Simulation summary

* overall reaction W(CH3)6(g) + 3 CH3OH(g) → W(s) + 3 HCHO(g) + 6 CH4(g): optB88-vdW//rev-vdW-DF2 (remark: this method missed its lab check, putting depositions too far uphill) E_elec(products) − E_elec(reactants) -3.66 eV, reaction free energy at 200 °C with each gas at 1 bar -7.08 eV, reaction free energy at 300 °C with each gas at 1 bar -7.70 eV, reaction free energy at 400 °C with each gas at 1 bar -8.32 eV